Calculated properties

DFT-r2SCAN gives MgZnPdO4 (space group Imma, #74) a minimum zinc–oxygen bond distance d_min of 1.91 Å, a minimum palladium–oxygen bond distance d_min of 2.01 Å and a minimum magnesium–oxygen bond distance d_min of 2.03 Å. r2SCAN+rVV10 predicts that BaCa4Se5 (space group C2/m, #12) has a minimum calcium–selenium bond distance d_min of 2.92 Å and a minimum barium–selenium bond distance d_min of 3.16 Å.